Simulation summary

Q: What does DFT-PBEsol give for ZrMoSiGe [Pmm2] (on the lattice of TiMoSiGe)?
A: The mean nearest-neighbour (NN) spacing is 2.556 Å and the mean bond length between the Zr site and its 12 nearest neighbours is 2.843 Å.

Task: estimate the DFT (r2SCAN) result for Mg2Sc2Ag3 [R-3m] (on the lattice of Mg2Sc2Pt3).
Answer: mean nearest-neighbour (NN) spacing 2.686 Å and d_avg (Ag site to first-shell neighbours) 2.916 Å

Q: What does DFT (r2SCAN) give for SrB₂SiS₆ [P1, #1] (on the lattice of BaB2SiS6)?
A: The mean nearest-neighbour (NN) spacing is 2.085 Å and the mean bond length between the Sr site and its 21 nearest neighbours is 3.666 Å.

Q: What does r2SCAN+D3(BJ) give for Zr₃Te₅Se [R3, #146] (on the lattice of Pt3Te5Se)?
A: The mean nearest-neighbour (NN) spacing is 2.705 Å and the mean bond length between the Zr site and its 6 nearest neighbours is 2.764 Å.

Q: What does DFT (r2SCAN) give for Cr₃Si [Fm3̄m, #225] (on the lattice of Co3Si) (remark: doubtful)?
A: The mean nearest-neighbour (NN) spacing is 2.399 Å and the mean bond length between the Cr site and its 8 nearest neighbours is 2.399 Å.

Q: What does DFT (r2SCAN) give for BaBiO₂I [I4mm, #107] (+6.75% shear strain between [100] and [001])?
A: The mean nearest-neighbour (NN) spacing is 2.579 Å, the smallest first-neighbour distance of bismuth is 2.228 Å and the distance from Bi to its farthest first-shell neighbor is 2.303 Å.

Task: estimate the DFT (r2SCAN) result for AlB2-type MgB2 [P6/mmm] (+1.5% shear strain between [1-100] and [11-20]).
Answer: mean nearest-neighbour (NN) spacing 2.005 Å, smallest first-neighbour distance of magnesium 2.485 Å and distance from Mg to its farthest first-shell neighbor 2.507 Å

Task: estimate the DFT (r2SCAN) result for Ca₂RuIrGaSi [Pmm2, #25] (+6.75% shear strain between [010] and [100]).
Answer: mean nearest-neighbour (NN) spacing 2.619 Å, smallest first-neighbour distance of calcium 2.989 Å and distance from Ca to its farthest first-shell neighbor 3.534 Å

Task: estimate the DFT (r2SCAN) result for Ir₅Cd [P4/mmm, #123] (on the lattice of Pt5Cd).
Answer: mean nearest-neighbour (NN) spacing 2.723 Å and mean bond length between the Ir site and its 12 nearest neighbours 2.795 Å

Q: What does DFT-PBEsol give for WTi5C6 [P-6m2] (on the lattice of WMo5C6)?
A: The mean nearest-neighbour (NN) spacing is 2.162 Å and the mean bond length between the Ti site and its 6 nearest neighbours is 2.186 Å.

Task: estimate the hybrid DFT (HSE06) result for rock-salt YN [Fm-3m] (+1.5% biaxial strain in the (001) plane, other dimensions held).
Answer: mean nearest-neighbour (NN) spacing 2.441 Å, smallest first-neighbour distance of yttrium 2.441 Å and distance from Y to its farthest first-shell neighbor 2.477 Å

Q: What does DFT (r2SCAN) give for Pb₃Ge₃Si₂ [Pmm2, #25] (on the lattice of Sn3Ge3Si2)?
A: The mean nearest-neighbour (NN) spacing is 2.527 Å and the mean bond length between the Pb site and its 4 nearest neighbours is 2.702 Å.